ωB97M-V/C-PCM//B3LYP-D4 gives Si-Si bond breaking by a pair of HF molecules in water for silicon modeled as a Si(SiH3)2(OH)-SiH3 cluster (3 extra explicit H2O, [preassociated etchant] = 1 M, associative mechanism) (remark: this method missed its lab check) a ΔG(separated reactants → reactant complex) at 25 °C of 43.2 kJ mol⁻¹, a free energy of TS1 with respect to the isolated reactants at 25 °C (Si–F formation with 3 H transfers) of 83.4 kJ mol⁻¹, a ΔG of the first intermediate (adduct) vs. separated reactants at 25 °C of 75.7 kJ mol⁻¹, a G(TS2) − G(separated reactants) for the Si–Si bond-breaking step at 25 °C of 118.0 kJ mol⁻¹, a Gibbs free energy of the second intermediate (bond cleaved, new group on the central atom) relative to the separated reactants at 25 °C of 103.7 kJ mol⁻¹ and a ΔG of the product complex vs. separated reactants (25 °C) of -84.9 kJ mol⁻¹. r2SCAN-D4//rev-vdW-DF2 gives solid Y(C9H19N2)(C5Me5)2 (C9H19N2 has SMILES CCC(=NC(C)C)[N-]C(C)C) (P21/c molecular crystal with 4 formula units in the primitive unit cell) (remark: the same calculation in rev-vdW-DF2 missed its lab check on differences between like compounds) a static sublimation energy without vibrational contributions of 130.4 kJ mol⁻¹, an enthalpy of sublimation at 298 K, estimated as the static sublimation energy minus 2RT of 125.4 kJ mol⁻¹ and a D4 term of the sublimation energy excluding zero-point and thermal effects of 92.3 kJ mol⁻¹. HSE06 on r2SCAN geometries predicts that an O atom (bonded to 3 In and 1 Ga; 3.21 Å from the defect) at an O vacancy holding one H (charge +1; as H on metal; the missing O was bonded to 3 In and 1 Ga; nearest metals Ga at 1.7 Å, In at 2.2 Å, In at 2.5 Å, Ga at 3.3 Å and In at 3.4 Å) in amorphous oxide of In and Ga in the atomic ratio 3:1 (remark: such values missed their lab check; a learned potential made the glass) has a C_Q(¹⁷O) of 3.40 MHz. rev-vdW-DF2//r2SCAN+rVV10 predicts that the reaction NH2* + Hacac → acac* + NH3 (Hacac = acetylacetone (enol)) on non-crystalline Si3N4 with 4.3 surface NH2 and 4.3 surface NH per square nanometer (1.16 nm² supercell) (remark: r2SCAN+rVV10 missed its lab check on barriers; a higher saddle may lie on the way; its edge-sharing tetrahedra may be unusually reactive; one patch of a glass that a learned potential made; the slab has a lower form) has a ΔE‡ (from the adsorbed state) of 0.82 eV and an apparent activation energy relative to the separated reactants of 0.15 eV.